Simulation summary

With LDA, we obtain for Bi2ScSbSe2Te4 in Pm (remark: doubtful) a conduction-band effective mass of 0.32 m0.
Calculations on SnScSbTe4 in R3m, #160 with vdW-DF2 yield a conduction-band effective mass of 0.34 m0.
With PBE, we obtain for a nanosheet of SnTiHf2S8 a conduction-band effective mass of 0.37 m0.
Calculations on MoSeTe in P63mc, #186 with rSCAN yield a conduction-band effective mass of 0.50 m0.
With r2SCAN, we obtain for Hg2Y2Cs2Se3S3 in Cm, #8 a conduction-band effective mass of 0.30 m0.
With PBE, we obtain for SnZn4Ge3O12 in Cm, #8 a conduction-band effective mass of 0.32 m0.
With PBE+D3(BJ), we obtain for Zr2Br5Cl3 in P1 (remark: doubtful) a conduction-band effective mass of 3.42 m0.
Calculations on ZrGe2Si3N8 in Pm, #6 with LDA yield a conduction-band effective mass of 0.85 m0.